Computed values

compound & symmetry & system & method & remark & result \\
\hline
amorphous CaMgSi$_2$O$_6$ network & - & reaction Ca-O + H2 → Ca-H + H-O of one molecule with one Ca-O bond, at one 2.24 Å bond picked for a low transition state, with the attacked Ca bonded to 5 O, and the leaving O to 1 Si, 1 Mg and 1 Ca at angles of 99° and 107° to the bond & r²SCAN+rVV10 & this method missed its lab check on reaction energies; a learned potential made the glass; other bonds change too; the search is unsure in glasses with a metal; the attacked bond doesn't fully break & reaction energy (from the free gas and the empty glass, negative if favourable) 0.77 eV \\
reaction ZrCp2Cl2* + Al(CH3)2* → ZrCp2Cl* + Al(CH3)2Cl* on Al-terminated D023-ZrAl3(110) & - & - & optB88-vdW//rev-vdW-DF2 & this method puts whole depositions too far uphill & reaction energy (each species adsorbed separately) -0.55 eV \\
zinc-blende GaAs & F-43m & interstitial H, charge -1 & HSE06 (partly with r²SCAN force constants) + T-matrix & not checked against measurements; the defect's scattering is probably a little low; a charged defect's resonance can depend on the cell's size; from a small supercell, whose images affect the defect strongly & lowest resonant phonon-scattering frequency (sharp or broad, from the scattering phase shifts) 1.8 THz \\
cubic PtAl$_2$ & Fm$\bar{3}$m & fluorite, sheared on the (111) plane in the [$\bar{1}$$\bar{1}$2] direction, all other stresses relaxed to zero & DFT (r2SCAN) & past the first instability in r2SCAN & distance between the Al-Al neighbours that the load stretches most (at 10.5% shear strain) 3.246 Å; distance between the Al-Al neighbours that the load stretches most (at 11.8% shear strain) 3.293 Å; distance between the Al-Al neighbours that the load stretches most (at 12.9% shear strain) 3.333 Å; distance between the Al-Al neighbours that the load stretches most (at 14% shear strain) 3.374 Å; distance between the Al-Al neighbours that the load stretches most (at 17.5% shear strain) 3.515 Å \\
*CH$_2$CHCHO + *O → *CH$_2$CHCO + *OH on Ni(111) & - & - & rev-vdW-DF2 & - & C-H distance in the transition state (breaking bond) 1.48 Å; H-O distance in the transition state (forming bond) 1.31 Å; magnitude of the transition state's imaginary frequency (rigid slab) 1636 cm-1; net Bader charge on the adsorbate in the transition state -1.33 e; zero-point correction to the forward barrier -0.21 eV \\
amorphous In-Zn oxide (In:Zn = 1:5) & - & O atom (neighbours Zn at 1.94 Å (which has 4 O), Zn at 1.96 Å (4 O), Zn at 1.96 Å (4 O), Zn at 2.03 Å (5 O)), defect-free, quenched sample 5 & r²SCAN ΔSCF & not checked against measurements; a learned potential made the glass & core-level O 1s binding-energy shift (relative to its element's mean in the defect-free film) 0.20 eV \\
wurtzite-type AlN with magnesium substituted on 16.7% and tin on 16.7% of the cation sites & - & zero pressure, single Al$_{32}$Mg$_8$Sn$_8$N$_{48}$ SQS realization, uniform (no nucleation or domain walls) switching through the layered hexagonal structure & DFT (LDA) & not checked against measurements & switching barrier 195.5 meV per formula unit; energy of the reversed state relative to the start, with the dopants left in place -7.0 meV per formula unit; spontaneous polarization (half the charge switched along c) 128.0 μC/cm² \\
single Ca atom on freestanding monolayer 1H-MoS$_2$ with a top-and-bottom S pair both substituted by O & - & - & HSE06+rVV10 on r²SCAN+rVV10 geometries & the same calculation in r2SCAN+rVV10 missed its lab check; may not be converged & binding energy (at its deepest site, against the free atom, positive if bound) 2.41 eV; energy relative to the free atom (at the transition state for passing through) 2.94 eV; energy relative to an adatom on the pristine sheet (at its deepest site) -0.87 eV; energy relative to an adatom on the pristine sheet (at the transition state for passing through) 4.48 eV \\
amorphous phase of In-Ga-Zn-O with 2:3:1 cation stoichiometry & - & In atom (bonded to 5 O at 2.06 to 2.32 Å), non-defective cell, melt-quench realization 8 & DFT (r2SCAN) & such values missed their lab check, which had only other elements; a learned potential made the glass; the sign means little, as η is near 1 & quadrupole coupling C_Q of ¹¹⁵In 178 MHz; field-gradient asymmetry η 0.93 \\
acetic acid-assisted hydrolysis of the Si-N bond of Si(NHSiH$_3$)$_2$(OH)-NHSiH$_3$ (a cluster model of silicon nitride) in aqueous solution & - & with 3 extra explicit water molecules and 1 M etchant, via an associative route other than the lowest route identified & ωB97M-V/C-PCM//B3LYP-D4 & this method missed its lab check; ωB97M-V's Si-N barriers are far below those from measured etch rates & Gibbs energy barrier at 25 °C (largest rise from the reactants or any minimum reached first) 72.3 kJ/mol \\
aqueous cleavage of the Si-Sb bond of Si(OH)3-SbH2 (a cluster model of antimony-doped silicon) by HF & - & with 3 extra explicit water molecules and 1 M etchant, via an associative route other than the lowest route identified & ωB97M-V/C-PCM//B3LYP-D4 & this method missed its lab check & Gibbs energy barrier at 25 °C (largest rise from the reactants or any minimum reached first) 65.6 kJ/mol \\
the reaction Si3H8* → SiH3SiHSiH3* + H* on Si-terminated C54-TiSi2(111) precovered with 10.3 CH3 per nm² & - & 1.36 nm² cell & RPBE//rev-vdW-DF2 & the surface itself rearranges; it may split as it lands; the layer has a lower arrangement that the search missed; the layer rearranges into a lower form than its reference; may include a further rebuilding of the surface; the barrier may be too low, as DFT didn't follow the whole path; the reactant is unbound in this method, so this means little & activation barrier from the adsorbed reactant 2.16 eV \\
Al vacancy near the SiO$_2$/Al$_{0.25}$Ga$_{0.75}$N interface, polar faces of Al$_{0.25}$Ga$_{0.75}$N & - & IF 1, metal-face (0001) Al$_{0.25}$Ga$_{0.75}$N against SiO$_2$, depth 5.8 Å in Al$_{0.25}$Ga$_{0.75}$N, NN: 4 N & hybrid DFT (HSE06) & one site in one model; the defect moves or rebonds away from this site & net spin moment (charge state +2) 1 μB; shortest distance across the vacancy, N-N (charge state +2) 1.42 Å; largest Hirshfeld spin of one atom, on N (charge state +2) 0.59 μB \\
galena (PbS) & - & interstitial Cr & r²SCAN+rVV10 & - & distance from the Cr atom to its nearest neighbour, S (charge +3) 2.36 Å; distance from the Cr atom to its nearest neighbour, S (charge +2) 2.41 Å; distance from the Cr atom to its nearest neighbour, S (charge +1) 2.48 Å \\
adsorbate-free RuAl(110) & - & ordered monolayer of the carboxylic acid C12H24O3 (R-COOH → RCOO* + ½ H2, R = 11-hydroxyundecyl), surface density 5.32 molecules per nm², 2 in each cell & rev-vdW-DF2 & r2SCAN+rVV10's magnetism here may be an artefact & number of gauche bonds in the tails 0 per cell; mean number of bonds to the surface 2 per molecule; mean bond length from the molecule's O to the surface's Al 1.90 Å; mean bond length from the molecule's O to the surface's Ru 2.15 Å \\
cubic Mo$_3$Si & Pm$\bar{3}$n & interstitial Cl, P_HCl = P_H$_2$ = 1 bar, solid solution only, compounds not considered & r²SCAN+rVV10 on rescaled r²SCAN geometries & not checked against measurements & log10 of the solubility in Cl atoms per host atom (100 °C) -119.9; log10 of the solubility in Cl atoms per host atom (400 °C) -68.7; log10 of the solubility in Cl atoms per host atom (800 °C) -44.8 \\
beta-Ga2O3 & C2/m & C on O's site next to S on O's site, charge +1, spin 1/2, on the O site with 3 Ga at a mean 1.91 Å and the O site with 3 Ga at a mean 1.91 Å, about C1 symmetry, nucleus: Ga with 5 O at 1.92 to 2.02 Å, 2.64 Å from the atom with the most spin & r²SCAN on HSE06 geometries & this charge is never the stable one; the isotropic part lacks core polarization; in a test radical the isotropic part was over 25% off the all-electron value & isotropic ⁶⁹Ga hyperfine coupling a 37.8 MHz; axial ⁶⁹Ga hyperfine coupling b (A∥ = a + 2b) 7.19 MHz \\
gaseous YCp2Br⁺ & - & doublet, cation of: bromobis(cyclopentadienyl)yttrium & ωB97X-D3(BJ) & - & shortest Y-C distance (center to ligand) 2.541 Å; longest Y-C distance (center to ligand) 2.726 Å; Y-Br distance 2.584 Å; smallest Br-Y-Cp angle 100 degrees; largest Br-Y-Cp angle 134 degrees; Cp-Y-Cp angle 126 degrees \\
Ir_3 cluster on Si(100)-(2×1) with H on both dimer atoms, one apiece & - & best structure found, including reacted configurations & r²SCAN+rVV10 & this method missed its lab check; may include a change of the surface itself; an atom lies within the surface; it reacts with the surface, and a lower structure may well be missing & energy per atom relative to the bulk metal 1.01 eV \\
electron-impact fragmentation of Cr(CO)$_4$(N$_2$) gas into the anion Cr(CO)$_4$⁻ and the cation N$_2$⁺ & - & - & B2GP-PLYP-D3(BJ)//ωB97X-D3(BJ) & not checked against measurements; spin-contaminated & thermochemical threshold energy at 0 K 14.88 eV \\
interstitial H near the β-Ga$_2$O$_3$($\bar{2}$01)/a-SiO$_2$ interface & - & distance to interface 2 = 1.6 Å, in a-SiO$_2$, CN(O) = 1 at q = +1, CN(Ga) = 1 at q = -1 & HISS & one site in one model; the H stays a proton, with its electrons on the stack's own atoms; not converged with the cell's size; its depth differs with its charge; the same calculation in HSE06 missed its lab check & effective correlation energy U (charge 0) -3.82 eV \\
gas-phase reaction Al(CH3)3 + HOSiH2OSiH2OH → Al(OSiH2OSiH2OH)(CH3)2 + CH4 & - & path: direct proton transfer from the second OH; second reactant: a molecular model of a pair of neighbouring silanols; surface modeled: silica & transition-state theory with Eckart tunneling on PBE0-D3(BJ)//ωB97X-D3(BJ) & not checked against measurements; overstated, as the saddle lies below the reactants & log10 of the rate constant in cm³ molecule⁻¹ s⁻¹ (100 °C, high-pressure limit) -10.7; log10 of the rate constant in cm³ molecule⁻¹ s⁻¹ (200 °C, high-pressure limit) -11.7; log10 of the rate constant in cm³ molecule⁻¹ s⁻¹ (300 °C, high-pressure limit) -12.3; log10 of the rate constant in cm³ molecule⁻¹ s⁻¹ (400 °C, high-pressure limit) -12.8 \\
zinc-blende GaP & F-43m & N on P's site next to a vacancy of Ga, charge -3, atom: N with 3 Ga at 1.91 Å, part of the defect & DFT (r2SCAN) & - & Bader charge of N (ground state) -1.35 e \\
4H-SiC & - & complex of Mg substituting for Si and Si on the C site, kk configuration on the C and Si sublattices, M = 2 μ_B (q = +2) and 1 μ_B (q = +1), metastable structure at q = +1 & HISS & one charge is never the lowest (negative U); it has rearranged away from the named sites; from an extrapolated curve; such barriers missed their lab check, and real ones can be far lower & classical capture barrier from the configuration-coordinate curves (electron capture at charge +2) 0.60 eV \\